DFT results

Formula	Symmetry	Theory	Formation energy per atom [eV atom⁻¹]
tetragonal MgTi2Rh3	P4/mmm	HSE	-0.97
Ga5P4As	I-4m2	LDA	-0.40
trigonal AuCuAl	P3m1	MACE-MPA-0 (machine-learned potential)	-0.17
cubic SrLaAgSn	F-43m	vdW-DF-cx	-0.57
cubic TaCu3	Pm-3m	GGA-PBEsol	0.36
Ta3NbNi2	Fmm2	r²SCAN	-0.23
tetragonal Ni3Al2Si	P4/mmm	BEEF-vdW	-0.57
CsLuS2O8	P-3m1	SevenNet-0 (machine-learned potential)	-2.17